{"formula": "KLaPo2", "sg": "P63/mmc", "xc": "PET-MAD-S 1.6 (machine-learned potential)", "isotropic shear modulus μ (Hill approximation) [GPa]": 15.87, "E_Hill [GPa]": 40.75, "c11 [GPa]": 61.15, "c12 [GPa]": 32.29, "c13 [GPa]": 16.12, "c33 [GPa]": 42.19}
{"formula": "CdHg2S3", "sg": "Cc", "xc": "Stillinger-Weber (force field)", "isotropic shear modulus μ (Hill approximation) [GPa]": 29.35, "E_Hill [GPa]": 76.67, "ν (Hill average)": 0.306, "polycrystalline longitudinal sound velocity [km/s]": 3.947, "polycrystalline shear wave velocity [km/s]": 2.086, "elastic-constant Debye temperature T_D [K]": 237.4}
{"formula": "AuInSn2", "sg": "P4mm", "xc": "MACE-MPA-0 (machine-learned potential)", "isotropic shear modulus μ (Hill approximation) [GPa]": 6.75, "E_Hill [GPa]": 19.41, "c11 [GPa]": 64.47, "c12 [GPa]": 43.73, "c13 [GPa]": 49.26, "c33 [GPa]": 59.92}
{"formula": "Y2NiIn", "sg": "P4/mmm", "xc": "MACE-MPA-0 (machine-learned potential)", "isotropic shear modulus μ (Hill approximation) [GPa]": 30.64, "E_Hill [GPa]": 79.26, "c11 [GPa]": 103.1, "c12 [GPa]": 38.46, "c13 [GPa]": 50.50, "c33 [GPa]": 90.19}
{"formula": "CaRuIrSi2", "sg": "I-4m2", "xc": "MACE-MPA-0 (machine-learned potential)", "isotropic shear modulus μ (Hill approximation) [GPa]": 67.21, "E_Hill [GPa]": 169.3, "c11 [GPa]": 228.0, "c12 [GPa]": 96.59, "c13 [GPa]": 62.85, "c33 [GPa]": 172.5}
{"formula": "Al3GaSi2O10", "sg": "Pnn2", "xc": "PBEsol", "isotropic shear modulus μ (Hill approximation) [GPa]": 83.86, "E_Hill [GPa]": 210.9, "Γ-point frequency of the computational cell's topmost phonon branch [cm^-1]": 1068, "formation energy referenced to the Pnnm phases of Al2SiO5 and Ga2SiO5 [meV atom⁻¹]": 2.448, "ν (Hill average)": 0.257, "polycrystalline longitudinal sound velocity [km/s]": 8.613}
{"formula": "Sc6Ga2N", "sg": "Fm-3m", "xc": "PET-OMAD-S (machine-learned potential)", "isotropic shear modulus μ (Hill approximation) [GPa]": 53.00, "E_Hill [GPa]": 130.3, "c11 [GPa]": 139.7, "c12 [GPa]": 50.29, "c44 [GPa]": 59.39, "ν (Hill average)": 0.229}
{"formula": "BaCaAg2Zn2", "sg": "P-3m1", "xc": "PET-MAD-S 1.6 (machine-learned potential)", "isotropic shear modulus μ (Hill approximation) [GPa]": 14.68, "E_Hill [GPa]": 39.28, "c11 [GPa]": 73.08, "c12 [GPa]": 36.00, "c13 [GPa]": 32.02, "c33 [GPa]": 39.96}
{"formula": "zinc-blende SiGe", "sg": "F-43m", "xc": "PET-OMAD-S (machine-learned potential)", "isotropic shear modulus μ (Hill approximation) [GPa]": 46.46, "E_Hill [GPa]": 116.0, "c11 [GPa]": 121.0, "c12 [GPa]": 54.41, "c44 [GPa]": 58.06, "ν (Hill average)": 0.248}
{"formula": "CuCNTe", "sg": "P63mc", "xc": "PBEsol+D3", "isotropic shear modulus μ (Hill approximation) [GPa]": 10.96, "E_Hill [GPa]": 30.46, "c11 [GPa]": 50.76, "c12 [GPa]": 36.29, "c13 [GPa]": 29.79}
{"formula": "Hf3AuCu2", "sg": "P4/mmm", "xc": "SevenNet-l3i5 (machine-learned potential)", "isotropic shear modulus μ (Hill approximation) [GPa]": 26.81, "E_Hill [GPa]": 75.58, "c11 [GPa]": 159.8, "c12 [GPa]": 128.4, "c13 [GPa]": 131.4, "c33 [GPa]": 151.6}
{"formula": "MgZn3SeS2Te", "sg": "Amm2", "xc": "PET-MAD-S 1.6 (machine-learned potential)", "isotropic shear modulus μ (Hill approximation) [GPa]": 26.24, "E_Hill [GPa]": 68.50, "Γ-point frequency of the computational cell's topmost phonon branch [cm^-1]": 319.6, "formation energy referenced to the Amm2 phases of MgZn3Se3Te and MgZn3S3Te [meV atom⁻¹]": 10.01, "ν (Hill average)": 0.305, "polycrystalline longitudinal sound velocity [km/s]": 4.628}